Computed values

Compound & System & Theory & Remark & Result \\
\hline
interstitial O near the interface of Al2O3 on cation-terminated In0.5Ga0.5As(001) & 0.7 Å into the In0.5Ga0.5As from interface 2, the lower cation-terminated (001) face of In0.5Ga0.5As against Al2O3, bonded to 1 As + 1 In at charge +2, bonded to 1 Al + 1 Ga + 1 In at charge -2 & HSE06 & one site in one model; one charge is only metastable; this method missed its lab check & thermodynamic charge transition level ε(+2/+1) referenced to the In$_{0.5}$Ga$_{0.5}$As valence band maximum -0.54 eV; thermodynamic transition level (+2/+1), energy below the conduction band edge of In$_{0.5}$Ga$_{0.5}$As 1.06 eV; (+2/+1) charge transition level above the VBM of amorphous Al$_2$O$_3$ 1.39 eV; CTL (+2/+1) depth below the a-Al$_2$O$_3$ CBM 4.05 eV; thermodynamic charge transition level ε(+1/0) referenced to the In$_{0.5}$Ga$_{0.5}$As valence band maximum -0.45 eV; thermodynamic transition level (+1/0), energy below the conduction band edge of In$_{0.5}$Ga$_{0.5}$As 0.97 eV \\
In vacancy near the pseudomorphic In$_{0.5}$Ga$_{0.5}$As/InP(001) interface & In$_{0.5}$Ga$_{0.5}$As side of interface 1, depth 5.1 Å, 4 As first neighbours & TASK & one site in one model; a metastable level in HSE06; the same calculation in HSE06 missed its lab check & thermodynamic charge transition level ε(-1/-2) referenced to the In$_{0.5}$Ga$_{0.5}$As valence band maximum 0.30 eV \\